{"compound": "Y₈SiSe₃S₄", "space_group": "R3̄m", "system": "Cl_Se, 1/6 substitution", "method": "HSE06", "ΔE_sub [eV]": 1.23}
{"compound": "HfPtAl", "space_group": "P6̄2c", "system": "Pd_Pt (9-fold site), 1/12 substitution", "method": "PBEsol", "ΔE_sub [eV]": 0.73}
{"compound": "4H-SiC", "system": "Rh_Si (site 2 of 2), 1/16 substitution", "method": "PBEsol", "ΔE_sub [eV]": 4.15}
{"compound": "MgZnRhO₄", "space_group": "Imma", "system": "In_Zn, 1/4 substitution", "method": "HSE06", "ΔE_sub [eV]": -0.51}
{"compound": "La₉Ru₄In₅", "space_group": "I4/mmm", "system": "Zn_In (8-fold site), 1/10 substitution", "method": "PET-OMat-S (machine-learned potential)", "ΔE_sub [eV]": 0.49}
{"compound": "Ta₂S₃", "space_group": "P6₃22", "system": "Nb_Ta (site 1 of 3), 1/24 substitution", "method": "r2SCAN", "ΔE_sub [eV]": -0.26}
{"compound": "Cu2ZnSiSe4", "space_group": "Pmn21", "system": "Pb substituting for Zn, 1 in 4", "method": "HSE06", "ΔE_sub [eV]": 1.22}
{"compound": "BaSrPd₂P₂", "space_group": "P3̄m1", "system": "S_P, 1/8 substitution", "method": "PBEsol", "ΔE_sub [eV]": -0.97}
{"compound": "Fe₅B₂Si", "space_group": "I4/mcm", "system": "Be_Si, 1/4 substitution", "method": "HSE06", "remark": "doubtful: it includes the strain energy of another functional's geometry", "ΔE_sub [eV]": -0.01}
{"compound": "TiHf₂TaSe₈", "space_group": "P2/m", "system": "Nb_Hf (site 1 of 2), 1/4 substitution", "method": "r2SCAN+D3(BJ)-ATM", "remark": "doubtful: it includes the strain energy of another functional's geometry", "ΔE_sub [eV]": 1.89}
{"compound": "A15 V₃Pd", "system": "Ag_V, 1/24 substitution", "method": "MACE-MPA-0 (machine-learned potential)", "ΔE_sub [eV]": 1.23}
{"compound": "Si₂S₃Se", "space_group": "Cm", "system": "Cl_S (site 2 of 3), 1/24 substitution", "method": "rVV10", "ΔE_sub [eV]": 1.40}
{"compound": "FePd₅Au₂", "space_group": "I4/mmm", "system": "Os_Fe, 1/4 substitution", "method": "MACE-MPA-0 (machine-learned potential)", "ΔE_sub [eV]": 1.86}
{"compound": "L12 TiPd3", "space_group": "Pm-3m", "system": "Ag substituting for Pd, 1 in 24", "method": "r2SCAN+rVV10", "ΔE_sub [eV]": 1.41}
{"compound": "Hf₂ZrS₄Se₂", "system": "Zr-site vanadium in a sheet, 1/4 substitution", "method": "HSE06", "remark": "doubtful: it includes the strain energy of another functional's geometry", "ΔE_sub [eV]": 2.50}
{"compound": "Nb₂VW", "space_group": "P4/mmm", "system": "Zr_V, 1/8 substitution", "method": "vdW-DF3-opt2", "remark": "not the ground state; doubtful: it includes the strain energy of another functional's geometry", "ΔE_sub [eV]": 0.40}